[r2SCAN+rVV10 on rescaled PBEsol geometries] TiN in Fm-3m, step along [010] on the (100) surface, unreconstructed, one layer high, from the vicinal (201) surface with terraces 4.2 Å wide (remark: rough, as it depends on the slab's thickness; such dipoles came out smaller than the few measured ones): step dipole moment per repeat unit (positive when it reduces the work function) = -0.035 D
[LDA on rescaled PBEsol geometries] cubic RuAl (ruthenium aluminide) in Pm-3m, ledge along [010] on the (100) surface terminated by the Al layer, unreconstructed, one layer high, from the vicinal (301) surface with terraces 8.9 Å wide, lowest-energy edge termination in PBEsol at midway chemical potentials, whose least coordinated atom is Al with 6 neighbours, with 0.5 more Al atoms per period than the crystal and its terraces would have (remark: such dipoles came out smaller than the few measured ones): step dipole moment per repeat unit (positive when it reduces the work function) = -0.429 D
[LDA on rescaled PBEsol geometries] cubic Rh (rhodium) in Fm-3m, step edge parallel to [011] between (100) terraces, unreconstructed, one layer high, from the vicinal (5 -1 1) surface with terraces 6.7 Å wide (remark: such dipoles came out smaller than the few measured ones): step dipole moment per repeat unit (positive when it reduces the work function) = 0.094 D
[DFT-PBEsol] cubic Al (aluminum) in Fm-3m, step edge parallel to [011] between (100) terraces, unreconstructed, one layer high, from the vicinal (3 -1 1) surface with terraces 4.3 Å wide (remark: rough, as it depends on the slab's thickness; such dipoles came out smaller than the few measured ones): step dipole moment per repeat unit (positive when it reduces the work function) = 0.040 D
[DFT-PBEsol] cubic NiAl (nickel monoaluminide) in Pm-3m, ledge along [011] on the (100) surface terminated by the Al layer, unreconstructed, one layer high, from the vicinal (3 -1 1) surface with terraces 6.1 Å wide, third lowest-energy edge termination in PBEsol at midway chemical potentials, whose least coordinated atom is Al with 4 neighbours, with 1 more Al atom per period than the crystal and its terraces would have (remark: such dipoles came out smaller than the few measured ones): step dipole moment per repeat unit (positive when it reduces the work function) = -0.267 D
[LDA on rescaled PBEsol geometries] NiSi2, B step (close-packed, with a triangular microfacet) on the (111) surface, fluorite structure, unreconstructed, terrace ending in a whole Si-Ni-Si layer, one layer high, from the vicinal (221) surface with terraces 11.0 Å wide, third lowest-energy edge termination in PBEsol at midway chemical potentials, whose least coordinated atom is Si with 4 neighbours, with 1 more Si atom per period than the crystal and its terraces would have (remark: such dipoles came out smaller than the few measured ones): step dipole moment per repeat unit (positive when it reduces the work function) = -0.356 D
[r2SCAN+rVV10 on rescaled PBEsol geometries] cubic Cu (copper) in Fm-3m, step edge parallel to [001] between (110) terraces, unreconstructed, one layer high, from the vicinal (650) surface with terraces 13.9 Å wide (remark: rough, as it depends on the slab's thickness; such dipoles came out smaller than the few measured ones): step dipole moment per repeat unit (positive when it reduces the work function) = 0.000 D
[r2SCAN+rVV10 on rescaled PBEsol geometries] CoSi2, B step (close-packed, with a triangular microfacet) on the (111) surface, fluorite structure, unreconstructed, terrace ending in a whole Si-Co-Si layer, one layer high, from the vicinal (331) surface with terraces 7.6 Å wide, second lowest-energy edge termination in PBEsol at midway chemical potentials, whose least coordinated atom is Si with 4 neighbours, with 1 more Si atom per period than the crystal and its terraces would have (remark: rough, as it depends on the slab's thickness; such dipoles came out smaller than the few measured ones): step dipole moment per repeat unit (positive when it reduces the work function) = -0.069 D
[DFT-PBEsol] cubic Ir (iridium) in Fm-3m, step edge parallel to [011] between (100) terraces, unreconstructed, one layer high, from the vicinal (5 -1 1) surface with terraces 6.8 Å wide (remark: such dipoles came out smaller than the few measured ones): step dipole moment per repeat unit (positive when it reduces the work function) = 0.120 D
[r2SCAN+rVV10 on rescaled PBEsol geometries] MoSi2 (molybdenum disilicide), step edge parallel to [1-11] between (110) terraces, C11b structure, unreconstructed, one layer high, from the vicinal (4 3 -1) surface with terraces 13.7 Å wide, third lowest-energy edge termination in PBEsol at midway chemical potentials, whose least coordinated atom is Mo with 5 neighbours, with 1 fewer Si atom per period than the crystal and its terraces would have (remark: such dipoles came out smaller than the few measured ones): step dipole moment per repeat unit (positive when it reduces the work function) = 0.430 D
[LDA on rescaled PBEsol geometries] cubic Mo (molybdenum) in Im-3m, step edge parallel to [-111] between (211) terraces, unreconstructed, one layer high, from the vicinal (523) surface with terraces 11.1 Å wide (remark: such dipoles came out smaller than the few measured ones): step dipole moment per repeat unit (positive when it reduces the work function) = -0.047 D
[DFT-PBEsol] WSi2, step along [1-11] on the (110) surface, C11b structure, unreconstructed, one layer high, from the vicinal (3 2 -1) surface with terraces 9.8 Å wide, third lowest-energy edge termination in PBEsol at midway chemical potentials, whose least coordinated atom is W with 5 neighbours, with 1 fewer Si atom per period than the crystal and its terraces would have (remark: such dipoles came out smaller than the few measured ones): step dipole moment per repeat unit (positive when it reduces the work function) = 0.331 D
[r2SCAN+rVV10 on rescaled PBEsol geometries] hexagonal Ru (ruthenium) in P6_3/mmc, [1-210] step (for a miscut toward (10-10)) on the (10-11) surface, unreconstructed, terrace ending in a close pair of planes, one layer high, from the vicinal (30-32) surface with terraces 13.4 Å wide, lowest-energy edge termination in PBEsol, whose least coordinated atom is Ru with 8 neighbours (remark: such dipoles came out smaller than the few measured ones): step dipole moment per repeat unit (positive when it reduces the work function) = 0.060 D
[DFT-PBEsol] cubic W (tungsten) in Im-3m, step edge parallel to [001] between (110) terraces, unreconstructed, one layer high, from the vicinal (750) surface with terraces 13.4 Å wide (remark: such dipoles came out smaller than the few measured ones): step dipole moment per repeat unit (positive when it reduces the work function) = 0.281 D
[r2SCAN+rVV10 on rescaled PBEsol geometries] cubic Ta (tantalum) in Im-3m, step edge parallel to [1-11] between (110) terraces, unreconstructed, one layer high, from the vicinal (5 4 -1) surface with terraces 12.1 Å wide (remark: run without spin, though a magnetic state lies lower; such dipoles came out smaller than the few measured ones): step dipole moment per repeat unit (positive when it reduces the work function) = 0.407 D